First-principles data

crystal	symmetry	case	method	remark	γ_surf [J m⁻²]
LaAu2Ag2	I4/mmm	(100) surface, 6.0 Å film	HISS	doubtful: it includes the strain energy of another functional's geometry	1.01